Calculated properties

Calculations on RuNiGeSi in P21 with r2SCAN yield a separation of the closest pair of atoms of 2.384 Å.
Calculations on Be2Br3Cl in Cm with PBE+D3(BJ) yield an average electron effective mass of 0.38 m_e.